Computed values

Task: estimate the AM05 result for ordered TiV2Mo0.5W0.5Si2 (Cm, #8) (remark: doubtful: it includes the strain energy of another functional's geometry).
Answer: energy relative to the composition-weighted average of TiV2WSi2 and TiV2MoSi2 in their Amm2 forms 0.152 meV atom⁻¹